Sr2MgIn3Al4 in P-4m2 was studied in r²SCAN, where its plasma frequency equals 3.75 eV, its rms Fermi velocity equals 8.06 ×10⁵ m/s, its resistivity times mean free path equals 29.7 ×10⁻¹⁶ Ω m², its lowest plasma frequency equals 1.67 eV, its highest plasma frequency equals 4.43 eV and its resistivity times mean free path along best axis equals 21.6 ×10⁻¹⁶ Ω m².
Within r²SCAN, YSc₃Zr₂N₆ in C2/m is found to have a plasma frequency of 5.25 eV, a rms Fermi velocity of 8.14 ×10⁵ m/s, a resistivity times mean free path of 15.0 ×10⁻¹⁶ Ω m², a lowest plasma frequency of 5.10 eV, a highest plasma frequency of 5.35 eV and a resistivity times mean free path along best axis of 14.2 ×10⁻¹⁶ Ω m².
Within r²SCAN, Mg₃Ir₄Sn in Pmmm is found to have a plasma frequency of 6.24 eV, a rms Fermi velocity of 9.20 ×10⁵ m/s, a resistivity times mean free path of 12.0 ×10⁻¹⁶ Ω m², a lowest plasma frequency of 5.98 eV, a highest plasma frequency of 6.59 eV and a resistivity times mean free path along best axis of 10.3 ×10⁻¹⁶ Ω m².
LaNi2Ga3 in Cmcm was studied in r²SCAN, where its plasma frequency equals 3.20 eV, its rms Fermi velocity equals 3.79 ×10⁵ m/s, its resistivity times mean free path equals 19.8 ×10⁻¹⁶ Ω m², its lowest plasma frequency equals 2.98 eV, its highest plasma frequency equals 3.53 eV and its resistivity times mean free path along best axis equals 17.4 ×10⁻¹⁶ Ω m².
Hf2CuZn16 in R3m was studied in r²SCAN, where its plasma frequency equals 3.97 eV, its rms Fermi velocity equals 6.49 ×10⁵ m/s, its resistivity times mean free path equals 21.3 ×10⁻¹⁶ Ω m², its lowest plasma frequency equals 3.91 eV, its highest plasma frequency equals 4.09 eV and its resistivity times mean free path along best axis equals 21.0 ×10⁻¹⁶ Ω m².
AgAu₁₄Ge in Amm2 was studied in r²SCAN, where its plasma frequency equals 5.67 eV, its rms Fermi velocity equals 8.29 ×10⁵ m/s, its resistivity times mean free path equals 13.6 ×10⁻¹⁶ Ω m², its lowest plasma frequency equals 5.40 eV, its highest plasma frequency equals 5.90 eV and its resistivity times mean free path along best axis equals 13.0 ×10⁻¹⁶ Ω m².
La₂Pd₄GaSn₃ in P4̄m2 was studied in r²SCAN, where its plasma frequency equals 4.25 eV, its rms Fermi velocity equals 5.05 ×10⁵ m/s, its resistivity times mean free path equals 14.9 ×10⁻¹⁶ Ω m², its lowest plasma frequency equals 3.27 eV, its highest plasma frequency equals 4.67 eV and its resistivity times mean free path along best axis equals 12.3 ×10⁻¹⁶ Ω m².
Mg₃Pd₂Sn₃ in Cmcm was studied in r²SCAN, where its plasma frequency equals 4.67 eV, its rms Fermi velocity equals 6.36 ×10⁵ m/s, its resistivity times mean free path equals 15.8 ×10⁻¹⁶ Ω m², its lowest plasma frequency equals 3.46 eV, its highest plasma frequency equals 5.40 eV and its resistivity times mean free path along best axis equals 11.8 ×10⁻¹⁶ Ω m².
Within r²SCAN, WCrPt₆ in P4/mmm is found to have a plasma frequency of 3.47 eV, a rms Fermi velocity of 3.34 ×10⁵ m/s, a resistivity times mean free path of 15.4 ×10⁻¹⁶ Ω m², a lowest plasma frequency of 2.53 eV, a highest plasma frequency of 3.86 eV and a resistivity times mean free path along best axis of 12.7 ×10⁻¹⁶ Ω m².
Within r2SCAN+rVV10, RbZnSbTe₃ in Cmcm is found to have a plasma frequency of 0.66 eV, a rms Fermi velocity of 4.40 ×10⁵ m/s, a resistivity times mean free path of 556 ×10⁻¹⁶ Ω m², a lowest plasma frequency of 0.21 eV, a highest plasma frequency of 1.06 eV and a resistivity times mean free path along best axis of 227 ×10⁻¹⁶ Ω m².
Within r²SCAN, VNiPt2 in I4/mmm is found to have a plasma frequency of 3.93 eV, a rms Fermi velocity of 3.17 ×10⁵ m/s, a resistivity times mean free path of 11.3 ×10⁻¹⁶ Ω m², a lowest plasma frequency of 3.43 eV, a highest plasma frequency of 4.16 eV and a resistivity times mean free path along best axis of 10.1 ×10⁻¹⁶ Ω m².
Within r²SCAN, CaMgPtGa2 in Imm2 is found to have a plasma frequency of 5.73 eV, a rms Fermi velocity of 7.05 ×10⁵ m/s, a resistivity times mean free path of 11.3 ×10⁻¹⁶ Ω m², a lowest plasma frequency of 5.15 eV, a highest plasma frequency of 6.24 eV and a resistivity times mean free path along best axis of 10.8 ×10⁻¹⁶ Ω m².